First-principles data

We ran r²SCAN on PdRhB (space group C2/m) and found that its average QTAIM atomic volume of Rh is 14.2 Å3, its average QTAIM atomic volume of Pd is 14.8 Å3 and its average QTAIM atomic volume of B is 6.2 Å3. We ran r²SCAN on Sn4AuBa (space group Cmcm) and found that its average QTAIM atomic volume of Ba is 27.7 Å3, its average QTAIM atomic volume of Au is 26.0 Å3 and its average QTAIM atomic volume of Sn is 29.9 Å3. We ran r2SCAN+rVV10 on C13H9CoNO5 (space group Imma) and found that its average QTAIM atomic volume of N is 9.3 Å3, its average QTAIM atomic volume of H is 6.3 Å3, its average QTAIM atomic volume of Co is 8.8 Å3, its average QTAIM atomic volume of C is 10.4 Å3 and its average QTAIM atomic volume of O is 14.2 Å3. When NaCuC2 (space group P4/mmm) is calculated with r²SCAN, the average QTAIM atomic volume of Na is 9.8 Å3, the average QTAIM atomic volume of Cu is 24.1 Å3 and the average QTAIM atomic volume of C is 17.1 Å3. We ran r²SCAN on IrSr4Ge (space group C2/c) and found that its average QTAIM atomic volume of Sr is 25.9 Å3, its average QTAIM atomic volume of Ir is 41.3 Å3 and its average QTAIM atomic volume of Ge is 56.7 Å3. When YNi4Cd (space group F-43m) is calculated with r²SCAN, the average QTAIM atomic volume of Y is 13.5 Å3, the average QTAIM atomic volume of Ni is 13.5 Å3 and the average QTAIM atomic volume of Cd is 17.1 Å3. We ran r²SCAN on IrNi2Ta (space group Cmcm) and found that its average QTAIM atomic volume of Ta is 12.0 Å3, its average QTAIM atomic volume of Ni is 11.2 Å3 and its average QTAIM atomic volume of Ir is 17.7 Å3. We ran r2SCAN+rVV10 on SnAuTe3 (space group P-1) and found that its average QTAIM atomic volume of Au is 24.2 Å3, its average QTAIM atomic volume of Sn is 32.5 Å3 and its average QTAIM atomic volume of Te is 35.0 Å3. When Mn2Li6O5F2 (space group P1) is calculated with r2SCAN+U, the average QTAIM atomic volume of Li is 3.0 Å3, the average QTAIM atomic volume of Mn is 8.1 Å3, the average QTAIM atomic volume of O is 15.3 Å3 and the average QTAIM atomic volume of F is 13.8 Å3. When Ga3Ni2Sr3 (space group Cmcm) is calculated with r²SCAN, the average QTAIM atomic volume of Sr is 21.0 Å3, the average QTAIM atomic volume of Ni is 21.5 Å3 and the average QTAIM atomic volume of Ga is 27.6 Å3. We ran r²SCAN on Ir2BaP2 (space group I4/mmm) and found that its average QTAIM atomic volume of Ba is 25.6 Å3, its average QTAIM atomic volume of Ir is 18.7 Å3 and its average QTAIM atomic volume of P is 18.4 Å3. When AlScCO (space group P63mc) is calculated with r²SCAN, the average QTAIM atomic volume of Sc is 8.7 Å3, the average QTAIM atomic volume of Al is 4.2 Å3, the average QTAIM atomic volume of C is 19.0 Å3 and the average QTAIM atomic volume of O is 14.4 Å3. When Co6Sc3Si2 (space group Im-3m) is calculated with r²SCAN, the average QTAIM atomic volume of Sc is 11.6 Å3, the average QTAIM atomic volume of Co is 13.2 Å3 and the average QTAIM atomic volume of Si is 17.0 Å3. When YScZn10 (space group Pmmm) is calculated with r²SCAN, the average QTAIM atomic volume of Y is 16.5 Å3, the average QTAIM atomic volume of Sc is 13.1 Å3 and the average QTAIM atomic volume of Zn is 16.3 Å3. We ran r2SCAN+U on Mn2Zn3Si4O14 (space group C2/c) and found that its average QTAIM atomic volume of Zn is 11.0 Å3, its average QTAIM atomic volume of Mn is 8.2 Å3, its average QTAIM atomic volume of Si is 2.7 Å3 and its average QTAIM atomic volume of O is 14.3 Å3. When Sr2Au7Sb (space group P-4m2) is calculated with r²SCAN, the average QTAIM atomic volume of Sr is 19.0 Å3, the average QTAIM atomic volume of Au is 24.3 Å3 and the average QTAIM atomic volume of Sb is 24.3 Å3. When AlPtIrTi (space group I-4m2) is calculated with r²SCAN, the average QTAIM atomic volume of Ti is 8.8 Å3, the average QTAIM atomic volume of Ir is 22.4 Å3, the average QTAIM atomic volume of Pt is 21.3 Å3 and the average QTAIM atomic volume of Al is 5.7 Å3. We ran r²SCAN on AuYSe2 (space group Ama2) and found that its average QTAIM atomic volume of Y is 15.4 Å3, its average QTAIM atomic volume of Au is 23.3 Å3 and its average QTAIM atomic volume of Se is 28.4 Å3. We ran r2SCAN+U+rVV10 on FeWO4Cl (space group P4/nmm) and found that its average QTAIM atomic volume of Fe is 8.2 Å3, its average QTAIM atomic volume of W is 11.1 Å3, its average QTAIM atomic volume of O is 16.5 Å3 and its average QTAIM atomic volume of Cl is 29.3 Å3. We ran r²SCAN on baddeleyite-type TiO2 (space group P21/c) and found that its average QTAIM atomic volume of Ti is 6.9 Å3 and its average QTAIM atomic volume of O is 11.1 Å3. We ran r2SCAN+rVV10 on C10H16Cu3N10Zn (space group P-1) and found that its average QTAIM atomic volume of Cu is 12.5 Å3, its average QTAIM atomic volume of Zn is 11.4 Å3, its average QTAIM atomic volume of C is 10.5 Å3, its average QTAIM atomic volume of N is 17.0 Å3 and its average QTAIM atomic volume of H is 5.1 Å3. When CoFe4Hf5 (space group P4/mmm) is calculated with r²SCAN, the average QTAIM atomic volume of Hf is 13.9 Å3, the average QTAIM atomic volume of Fe is 17.1 Å3 and the average QTAIM atomic volume of Co is 17.3 Å3. We ran r2SCAN+rVV10 on GeNb2Te4 (space group P21/c) and found that its average QTAIM atomic volume of Ge is 17.9 Å3, its average QTAIM atomic volume of Nb is 14.8 Å3 and its average QTAIM atomic volume of Te is 34.3 Å3. We ran r²SCAN on Rh2MnTa (space group I4/mmm) and found that its average QTAIM atomic volume of Ta is 13.2 Å3, its average QTAIM atomic volume of Mn is 10.8 Å3 and its average QTAIM atomic volume of Rh is 17.8 Å3.